Computed values

C7H5Cl2NS (No. 14)
functional: r2SCAN+rVV10 shifted to the HSE06 gap
RI (long-wavelength limit): 1.87
high-frequency dielectric constant ε∞: 3.50
optical constant n at 589 nm: 1.94
static electronic birefringence: 0.446
birefringence at a wavelength of 589 nm: 0.528
Abbe number: 17

C14H14N2O2S (No. 2)
functional: r2SCAN+rVV10 shifted to the HSE06 gap
RI (long-wavelength limit): 1.86
high-frequency dielectric constant ε∞: 3.45
optical constant n at 589 nm: 1.95
static electronic birefringence: 0.470
birefringence at a wavelength of 589 nm: 0.607
Abbe number: 11

Mo3AlSr6O14 (No. 5)
functional: r2SCAN+U shifted to the HSE06 gap
RI (long-wavelength limit): 2.48
high-frequency dielectric constant ε∞: 6.14
optical constant n at 589 nm: 1.89
static electronic birefringence: 0.360
birefringence at a wavelength of 589 nm: 1.831
direct optical absorption onset E_onset at 1 μm⁻¹: 1.37 eV

Ba9Ca3La4Fe8O30 (P1)
functional: r2SCAN+U shifted to the HSE06 gap
RI (long-wavelength limit): 2.01
high-frequency dielectric constant ε∞: 4.03
optical constant n at 589 nm: 2.06
static electronic birefringence: 0.030
birefringence at a wavelength of 589 nm: 0.035
Abbe number: 26

CoTeCl (No. 12)
functional: r2SCAN+rVV10 shifted to the HSE06 gap
RI (long-wavelength limit): 3.12
high-frequency dielectric constant ε∞: 9.76
optical constant n at 589 nm: 4.49
static electronic birefringence: 0.608
birefringence at a wavelength of 589 nm: 1.868
direct optical absorption onset E_onset at 1 μm⁻¹: 1.96 eV

RbFr3F4 (No. 65)
functional: r2SCAN shifted to the HSE06 gap
RI (long-wavelength limit): 1.56
high-frequency dielectric constant ε∞: 2.43
optical constant n at 589 nm: 1.57
static electronic birefringence: 0.002
birefringence at a wavelength of 589 nm: 0.002
Abbe number: 71

KTl3Br6 (P21/c)
functional: r2SCAN+rVV10 shifted to the HSE06 gap
RI (long-wavelength limit): 2.11
high-frequency dielectric constant ε∞: 4.45
optical constant n at 589 nm: 2.32
static electronic birefringence: 0.095
birefringence at a wavelength of 589 nm: 0.249
direct optical absorption onset E_onset at 1 μm⁻¹: 2.31 eV

CoRaCl4 (No. 141)
functional: r2SCAN+U+rVV10 shifted to the HSE06 gap
RI (long-wavelength limit): 1.65
high-frequency dielectric constant ε∞: 2.73
optical constant n at 589 nm: 1.67
static electronic birefringence: 0.028
birefringence at a wavelength of 589 nm: 0.031
Abbe number: 41

OsSbTe (No. 14)
functional: r2SCAN shifted to the HSE06 gap
RI (long-wavelength limit): 3.94
high-frequency dielectric constant ε∞: 15.5
optical constant n at 589 nm: 4.73
static electronic birefringence: 0.212
birefringence at a wavelength of 589 nm: 0.393
direct optical absorption onset E_onset at 1 μm⁻¹: 1.77 eV

GdI3O9 (No. 14)
functional: r2SCAN shifted to the HSE06 gap
RI (long-wavelength limit): 2.02
high-frequency dielectric constant ε∞: 4.06
optical constant n at 589 nm: 2.07
static electronic birefringence: 0.102
birefringence at a wavelength of 589 nm: 0.113
Abbe number: 28

Y3CeLi4S8 (No. 166)
functional: r2SCAN shifted to the HSE06 gap
RI (long-wavelength limit): 2.15
high-frequency dielectric constant ε∞: 4.62
optical constant n at 589 nm: 2.21
static electronic birefringence: 0.080
birefringence at a wavelength of 589 nm: 0.094
direct optical absorption onset E_onset at 1 μm⁻¹: 2.97 eV

Sn2KCsO3 (No. 166)
functional: r2SCAN+rVV10 shifted to the HSE06 gap
RI (long-wavelength limit): 2.10
high-frequency dielectric constant ε∞: 4.42
optical constant n at 589 nm: 2.31
static electronic birefringence: 0.106
birefringence at a wavelength of 589 nm: 0.189
direct optical absorption onset E_onset at 1 μm⁻¹: 1.76 eV